Simulation summary

- MoO(PO4) [#62]: r2SCAN+U shifted to the HSE06 gap na(589 nm) 2.17, nb(589 nm) 2.00, index of refraction along c at a wavelength of 589 nm 1.94
- BiGaCl4 [#15]: r2SCAN+rVV10 shifted to the HSE06 gap principal index of refraction at λ = 589 nm with vibration direction 8° from c 2.09, index of refraction at 589 nm approximately perpendicular to the bc-plane 2.16, nb(589 nm) 2.24
- Ni3V2S8 [#55]: r2SCAN shifted to the HSE06 gap na(589 nm) 3.38, nb(589 nm) 3.42, index of refraction along c at a wavelength of 589 nm 4.74
- CaMg2S3 [#164]: r2SCAN shifted to the HSE06 gap RI at 589 nm (polarization ⊥ c) 2.27, index of refraction along c at a wavelength of 589 nm 2.28
- Bi2SnF8 [#12]: r2SCAN shifted to the HSE06 gap principal index of refraction at λ = 589 nm with vibration direction 25° from c 1.88, nb(589 nm) 1.90, refractive index at 589 nm for light polarized at 12° to a 1.90
- C36H30Cl4O2P2Ti [#2]: r2SCAN+rVV10 shifted to the HSE06 gap principal index of refraction at λ = 589 nm with vibration direction 55° from c 1.80, refractive index at 589 nm for light polarized at 26° to a 1.88, index of refraction at 36° to the b-axis for a wavelength of 589 nm 1.91
- EuNiAtO6 [P312]: r2SCAN+U shifted to the HSE06 gap RI at 589 nm (polarization ⊥ c) 3.76, index of refraction along c at a wavelength of 589 nm 3.91
- Na2PuSe3 [#12]: r2SCAN+rVV10 shifted to the HSE06 gap nb(589 nm) 2.68, index of refraction at 589 nm approximately perpendicular to the bc-plane 2.79, principal index of refraction at λ = 589 nm with vibration direction 6° from c 2.78
- KGaGeSe3 [Cmcm]: r2SCAN+rVV10 shifted to the HSE06 gap na(589 nm) 3.20, nb(589 nm) 2.83, index of refraction along c at a wavelength of 589 nm 2.90
- Rb3YBi2S6 [#12]: r2SCAN+rVV10 shifted to the HSE06 gap n(589 nm, E ⊥ ab) 2.53, na(589 nm) 2.82, nb(589 nm) 2.82
- KIBr [#12]: r2SCAN+rVV10 shifted to the HSE06 gap nb(589 nm) 1.68, principal index of refraction at λ = 589 nm with vibration direction 21° from c 1.68, refractive index at 589 nm for light polarized at 17° to a 2.90
- La3NiGaS7 [#173]: r2SCAN shifted to the HSE06 gap RI at 589 nm (polarization ⊥ c) 2.57, index of refraction along c at a wavelength of 589 nm 2.60